| crystal | space group | case | method | remark | result | measured |
|---|---|---|---|---|---|---|
| hexagonal NiSe2TaTe2 | P-6m2 | - | r2SCAN | - | density of states within about 0.2 eV of the Fermi energy 0.538 states/eV per atom | - |
| tetragonal CuLa2NiSb4 | P-4m2 | - | revPBE | - | density of states within about 0.2 eV of the Fermi energy 0.488 states/eV per atom | - |
| L12 FePd3 | - | - | r2SCAN+rVV10 | - | density of states within about 0.2 eV of the Fermi energy 0.597 states/eV per atom; average v_F 3.685 10⁵ m/s; spin polarization near the Fermi level -50.82 %; largest atomic spin magnetic moment 3.510 μ_B | ordered moment 2.7 μB (Cu3Au type, for Fe) |
| monoclinic ordered Sr0.5Ca0.5Al2Si2 | P2/m | (001)-plane biaxial strain: -3%, cell clamped out of plane | revTPSS | doubtful | density of states within about 0.2 eV of the Fermi energy 0.109 states/eV per atom | - |
| trigonal MoW2 | P-3m1 | - | PBE | - | density of states within about 0.2 eV of the Fermi energy 0.495 states/eV per atom; average v_F 7.931 10⁵ m/s | - |
| CdCoSe2 | R3m | - | optB88-vdW | - | density of states within about 0.2 eV of the Fermi energy 0.646 states/eV per atom; average v_F 2.273 10⁵ m/s; spin polarization near the Fermi level -31.37 %; largest atomic spin magnetic moment 1.896 μ_B | - |
| HfSeTe | - | atomically thin sheet, under an in-plane biaxial strain of +2% | PBEsol | - | density of states within about 0.2 eV of the Fermi energy 0.164 states/eV per atom; strain energy 5.709 meV atom⁻¹; average in-plane stress σ_2D (+ tensile, − compressive) 1.243 N/m | - |
| monoclinic NiRhRu2 | P2/m | under 5 GPa | r2SCAN | - | density of states within about 0.2 eV of the Fermi energy 1.240 states/eV per atom; average v_F 3.780 10⁵ m/s | - |
| tetragonal AsAuMn | P4/nmm | - | LDA | not the ground state; doubtful | density of states within about 0.2 eV of the Fermi energy 0.500 states/eV per atom | - |
| tetragonal ordered Ba0.5Ca0.5Pd2Sb2 | I4/mmm | with the lattice vectors of BaCaPd4As4 | r2SCAN | - | density of states within about 0.2 eV of the Fermi energy 0.280 states/eV per atom | - |
| Pb5C3Ge2 | P3m1 | at 4.5 GPa | rev-vdW-DF2 | - | density of states within about 0.2 eV of the Fermi energy 0.287 states/eV per atom | - |
| ZrTiGe2 | R-3m | +1.6% uniaxial strain along [0001], other dimensions held | rev-vdW-DF2 | - | density of states within about 0.2 eV of the Fermi energy 0.287 states/eV per atom; strain energy 1.995 meV atom⁻¹; axial stress under uniaxial loading (tensile positive) 1.950 GPa | - |
| Bi2Te3-type In2Te3 | R-3m | (0001)-plane biaxial strain: +2.4%, cell clamped out of plane | r2SCAN+D3(BJ) | - | density of states within about 0.2 eV of the Fermi energy 0.232 states/eV per atom | - |
| trigonal Al2GaNi2 | P3m1 | - | rSCAN | - | density of states within about 0.2 eV of the Fermi energy 0.248 states/eV per atom | - |
| cubic YZn | Fm-3m | - | LDA | - | density of states within about 0.2 eV of the Fermi energy 1.109 states/eV per atom; average v_F 3.293 10⁵ m/s; total energy with respect to the CsCl structure type 316.6 meV atom⁻¹ | - |
| hexagonal HfMoN2 | P-6m2 | - | r2SCAN | doubtful: the average over energy may be far from the value at the Fermi level itself, and can even change the other way | density of states within about 0.2 eV of the Fermi energy 0.592 states/eV per atom | - |
| rhombohedral C2N3Ta5 | R-3m | under 8 GPa | r2SCAN | - | density of states within about 0.2 eV of the Fermi energy 0.351 states/eV per atom | - |
| rhombohedral CHf5N4 | R-3m | biaxially strained by +3% in the (0001) plane | PBE | - | density of states within about 0.2 eV of the Fermi energy 0.291 states/eV per atom | - |
| β-tin Si | I4_1/amd | uniaxially strained by -1.2% along [110] | PBEsol | - | density of states within about 0.2 eV of the Fermi energy 0.350 states/eV per atom; average v_F 12.60 10⁵ m/s; strain energy 1.304 meV atom⁻¹; axial stress under uniaxial loading (tensile positive) -2.611 GPa | - |
| InTiO3 | Pm-3m | - | PBEsol | - | density of states within about 0.2 eV of the Fermi energy 0.257 states/eV per atom | - |
| tetragonal FePd6Pt | P4/mmm | with the lattice vectors of FePtNi6 | RPBE | - | density of states within about 0.2 eV of the Fermi energy 0.955 states/eV per atom; spin polarization near the Fermi level -1.93 %; largest atomic spin magnetic moment 2.847 μ_B | - |
| rhombohedral Ga2GeTe4 | R3m | - | r2SCAN | doubtful | density of states within about 0.2 eV of the Fermi energy 0.208 states/eV per atom | - |
| tetragonal PtTaZnZr | P4mm | - | PBE | - | density of states within about 0.2 eV of the Fermi energy 0.954 states/eV per atom; average v_F 3.695 10⁵ m/s | - |
| PbGe3 | P-4m2 | on the lattice of SnGe3 | PBEsol | doubtful | density of states within about 0.2 eV of the Fermi energy 0.091 states/eV per atom | - |